Calculated properties

When strontium-site yttrium (9-fold site) in tetragonal Sr2CuFeO3S (P4/nmm, tetragonal) (doped with 12.5% yttrium) is calculated with r2SCAN, the average DOS within approximately ±0.4 eV of the Fermi level is 0.181 states/eV per atom, the near-E_F spin polarization is -74.87 %, the total spin moment per cell is 18.52 Bohr magnetons and the maximum spin magnetic moment on a single atom is 3.861 Bohr magnetons. When cubic Y2ZnAl (110) (Fm-3m, cubic) (thickness t = 10.0 Å) is calculated with mBEEF (remark: doubtful: it includes the strain energy of another functional's geometry), the γ_surf is 1.12 J m-2.